First-principles data

| Formula | Symmetry | System | Functional | Remark | Result |
|---|---|---|---|---|---|
| GePN3 | Amm2 | - | PET-OMat-S (machine-learned potential) | without LO-TO splitting | top zone-centre optical mode 1072 cm-1 |
| TaNb2C3 | P-3m1 | +1.6% biaxial strain parallel to (0001), zero out-of-plane strain | DFT (PBE) | - | avg. NN distance r_NN 2.255 Å; shortest Nb–neighbor distance in the first coordination shell 2.257 Å; maximum first-shell Nb–neighbour separation r_max 2.276 Å |
| GeSnSe4 | - | two-dimensional crystal | DFT (r2SCAN) | - | ionisation energy 5.95 eV |
| LiAgB2C2 | P-3m1 | - | vdW-DF-cx | doubtful: it includes the strain energy of another functional's geometry | formation energy per atom -0.02 eV/atom |
| Sc2CS | P3m1 | -1.5% biaxial strain in the (0001) plane | PET-OMat-S (machine-learned potential) | - | strain energy 3.114 meV per atom; average in-plane stress (tensile positive) -1.679 GPa |
| HfTiSbP | P-6m2 | P3m1 order with 5% unlike pairs | WC | doubtful: it includes the strain energy of another functional's geometry | energy relative to the ordered P63mc structure 8.058 meV per atom |
| Pt6Ge2Si | P-62m | - | DFT (PBE) | - | V/N 15.5 Å3/atom |
| Sn4S5Se3 | Cm | -1% (001) biaxial strain | DFT (PBEsol) | - | conduction-band effective mass 0.36 mₑ |
| In2GaAlS6 | Cm | - | DFT (PBE) | doubtful | direction-averaged hole mass m_h (harmonic mean) 0.701 mₑ |
| Li2RhAl | F-43m | at the lattice parameters of Li2RhGa | DFT (PBE) | - | calculated energy gap 0.00 eV |
| SrGa2HfO6 | Imm2 | - | HSE06@PBE | - | calculated energy gap 4.72 eV |
| κ-Fe3AlC | Pm-3m | - | DFT (PBE) | - | net magnetic moment μ 0.62 μB/atom |
| TaNbRu2 | P4/mmm | +0.75% (001) biaxial strain | PBEsol+SOC | - | electronic DOS in a window of about ±0.2 eV centered on the Fermi energy 0.886 states/eV per atom |
| Ti2Pd2AlP | R3m | - | PET-OMat-S (machine-learned potential) | - | lowest zone-centre optic mode frequency (negative when imaginary) 94.54 cm-1 |
| WMoS2Se2 | Pm | - | revPBE | doubtful | conduction-band effective mass 0.59 mₑ |
| Fe3CoPdNi | Amm2 | +1.5% uniaxial strain along [001] | DFT (PBEsol) | - | unit-cell edge length a 3.547 Å; length of lattice vector b 3.615 Å; c-axis length 10.91 Å; mass density 9.296 g/cm^3; avg. NN distance r_NN 2.488 Å; shortest Pd–neighbor distance in the first coordination shell 2.532 Å |